MACE-MPA-0 (machine-learned potential) predicts that LiSnNO (Pca21, No. 29) has an E_form of -0.98 eV atom⁻¹.

PBE gives Y2TlAs3 (P-6m2, No. 187) (remark: doubtful: it includes the strain energy of another functional's geometry) an E_form of -0.74 eV atom⁻¹.